DFT results

At the r2SCAN+rVV10 level, NaLa4Se5 (I4/m, tetragonal) shows an electronic density of states at the Fermi level N(EF) of 0.40 per eV per atom.
According to r2SCAN+rVV10, Ba4RhCuZn2 (P-6m2, hexagonal) has an electronic density of states at the Fermi level N(EF) of 0.61 per eV per atom.